Calculated properties

| crystal | space group | theory | remark | ΔE_mix vs. Pmm2 La4Au3Pb and Pmm2 La4Pt3Pb [meV atom⁻¹] |
|---|---|---|---|---|
| orthorhombic La4Pt2AuPb | Pmm2 | vdW-DF3-opt1 | doubtful: it includes the strain energy of another functional's geometry | 9.079 |